With DFT (PBEsol), we obtain for In2Ba (Imma) (compare: elements) a PBEsol equilibrium volume of 31.16 A^3/atom and an E_form at the PBEsol level of -0.545 eV atom⁻¹. Calculations on the (100) surface of Lu2WO6 (P2/c) with r2SCAN meta-GGA yield a surface formation energy of 1.26 J/m^2. Calculations on the (100) surface of InAlN2 (Pna21) with band alignment in G0W0 (on r2SCAN's bands) yield an E_vac − E_VBM (G0W0, lowest-energy surface) of 6.89 eV and a G0W0 electron affinity of 3.78 eV. With HSE06 hybrid DFT, we obtain for Hg3SeS2 (C2) a calculated minimum direct band gap of 2.09 eV and a calculated SOC-corrected band gap of 2.08 eV. With r2SCAN meta-GGA, we obtain for the (110) surface plane of B2 AlCo a surface formation energy of 2.39 J/m^2. Calculations on the (10-1) surface of Hf2NiP (P21/m) (no spin) with r2SCAN meta-GGA yield a surface formation energy of 1.90 J/m^2. Calculations on AsN9 (P21/c) with HSE06 hybrid DFT yield a calculated energy gap of 4.33 eV. With r2SCAN meta-GGA, we obtain for Mo5Ge3 (I4/mcm) a calculated density of 9.63 g/cc, a decomposition energy ΔE_d (compound minus competing phases) of 47 meV atom⁻¹, a cohesive energy per atom of 5.07 eV atom⁻¹ and a DOS at E_F of 0.53 per eV per atom. Calculations on Ti7TaC16O48 (P-1) with r2SCAN meta-GGA (remark: the magnetic order is undecided) yield a maximum magnetic moment on an individual atom of 0.11 μ_B, a magnetisation μ_0M of 0.01 T and an absolute spin polarisation at the Fermi level of 70 %. Calculations on the (0001) surface plane of CdK4As2 (R-3m) with r2SCAN meta-GGA yield a χ (semilocal DFT) of 1.74 eV and a semilocal ionization energy of 2.68 eV. With r2SCAN meta-GGA, we obtain for InCd2CuS4 (Pmn21) a formation energy of -0.72 eV atom⁻¹. With r2SCAN meta-GGA, we obtain for the (0001) surface plane of InAuLa (P-62m) a r2SCAN-calculated energy of nondissociative adsorption of CH4 of -0.16 eV. Calculations on Zn8HgMg23Te32 (P-42m) with HSEsol yield a magnetic moment per atom of 0.00 Bohr magnetons per atom. Calculations on GdNi2Al (P63/mmc) with r2SCAN meta-GGA yield a formation energy of -0.52 eV atom⁻¹. Calculations on SnMg2SiAs4 (I-4) with the study of doping limits (r2SCAN+rVV10, against HSE06's band edges) yield an n-type pinning energy below the CBM of 0.28 eV and a p-type pinning level E_pin − E_VBM of 0.46 eV. With r2SCAN+U, we obtain for Ti2Ni3Li5O10 (P-1) a calculated density of 4.40 g/cc and a decomposition energy ΔE_d (compound minus competing phases) of 18 meV atom⁻¹. With r2SCAN meta-GGA, we obtain for Mn2ScB2 (I4/mmm) a volume per atom of 11.0 A^3/atom. With optB86b-vdW, we obtain for Pt2Rb2Ge (I4/mmm) a magnetic moment per atom of 0.00 Bohr magnetons per atom. Calculations on the (102) surface of BeIn2SiN4 (I-42m) with r2SCAN meta-GGA yield a surface formation energy of 1.62 J/m^2. Calculations on Zr8O7Se8S (R3) with r2SCANh yield a volume per atom of 17.3 A^3/atom. Calculations on Ruddlesden-Popper ZrBa2O4 with HSE06 hybrid DFT yield a calculated minimum direct band gap of 4.78 eV and a calculated SOC-corrected band gap of 4.60 eV. Calculations on Fe17Ni12 (I-43m) with r2SCAN meta-GGA yield a volume per atom of 11.5 A^3/atom. Calculations on CuHfGe2 (P4/nmm) with r2SCAN meta-GGA yield a particle elongation (Gibbs–Wulff construction) of 1, a flatness of the minimum-surface-energy crystal shape of 1.01, a fraction of the Wulff shape covered by the predominant {hkl} family of 20.5 %, a ⟨γ⟩_Wulff of 1.55 J/m^2, an energy of formation of a 5 nm nanocrystal of -0.221 eV atom⁻¹ and a sphericity of the Wulff shape of 0.97. With r2SCANh, we obtain for Mg32Si15Sb (Im-3m) a formation energy of -0.22 eV atom⁻¹. Calculations on Sn3GeO8 (Immm) with the study of doping limits (r2SCAN, against HSE06's band edges) yield an n-type pinning energy below the CBM of -2.13 eV, a p-type pinning level E_pin − E_VBM of 0.79 eV and a lesser of the p-type doping limit above E_V and the n-type doping limit below E_C of -2.13 eV. Calculations on the (0001) surface plane of Zr5C4 (R-3m) with r2SCAN meta-GGA yield a surface formation energy of 1.34 J/m^2. With r2SCAN meta-GGA, we obtain for Ni6Sr3Sb4As2 (Immm) a magnetic moment per atom of 0.00 Bohr magnetons per atom. With r2SCAN meta-GGA, we obtain for Cu4MgSb (F-43m) a calculated density of 7.58 g/cc, a cohesive energy per atom of 3.35 eV atom⁻¹ and a DOS at E_F of 0.328 per eV per atom. Calculations on the (001) surface of Sc4Mg3Cu (P4/mmm) with r2SCAN meta-GGA yield a surface formation energy of 1.02 J/m^2. Calculations on Ga2HgTe2 (R-3m) with r2SCAN meta-GGA yield a splitting between the top two valence bands at the VBM of 1.18 eV. With r2SCAN+rVV10, we obtain for the (105) surface plane of In4SbTe3 (I4/mmm) a surface formation energy of 0.53 J/m^2. With HSE06 hybrid DFT, we obtain for enargite-type Cu3PSe4 a formation energy of -0.28 eV atom⁻¹.